As2Be5Se3Zn (Imm2); r²SCAN+rVV10; bulk modulus: 81 GPa
Cs5BiMo4O16 (C2/c); HSE06; computed band gap: 4.86 eV
(0001)-oriented O3ReSn surface (R-3); r²SCAN+rVV10; ionization potential: 3.98 eV
Ba2Sr2AsPH2 (P21); r²SCAN+rVV10; formation energy: -1.09 eV/atom
GeInTe2 (R-3m); r²SCAN+rVV10; plasma frequency along a: 5.00 eV; plasma frequency along b: 5.00 eV; plasma frequency along c: 5.27 eV; highest plasma frequency of any direction: 5.27 eV
La2O9SiTi2 (C2/m); r²SCAN with independent particles and HSE06's gap, at long wavelengths; long-wave birefringence by independent particles: 0.098; long-wave refractive index by independent particles: 2.06
(111)-oriented Au7Rb3 surface (Cmmm); r2SCAN; surface energy: 0.49 J/m2
Cs2WO3(TeO3) (P213), (100) surface; r2SCAN; ionization potential: 6.56 eV
GeSe2Sn (R3m); HSE06+D3; formation energy: -0.33 eV/atom
FeLaMoO6Sr (P21), wavelength: 633, thickness: 10; r2SCAN; reflectance at 633 nm: 9 %; plasmonic quality −ε1/ε2 at 633 nm: 0.00; lightness L*: 41; redness a*: -4; yellowness b*: -10; chroma C*: 11
O4Pb2Ti (P42/mbc); r2SCAN; computed band gap: 2.14 eV
nevskite (BiSe); r²SCAN+rVV10; computed band gap: 0.00 eV
CaSnTe2 (Pm); HSE06; computed least direct gap: 0.56 eV
Sc2Hg2O (Fd-3m), (331) surface; PBEsol; surface energy: 0.96 J/m2
(11-1)-oriented GeO6Te2 surface (P21/c); r²SCAN+rVV10; surface energy: 0.84 J/m2
GaAlSe3 (Pnma); r2SCAN; electronic permittivity by r2SCAN: 6.28